According to HSEsol, CaIn2Te4 (calcium indium telluride) (I422) ((001) in-plane biaxial strain of -1.5%) has a theoretical minimum direct energy gap of 1.586 eV.
At the SevenNet-0 (machine-learned potential) level, HgZn5S4Se2 (P3m1) shows a K0 of 60 GPa.